First-principles data

HSE06 hybrid DFT run on trigonal AgAlS₂ (space group #156) finished: heat of formation = -0.83 eV/atom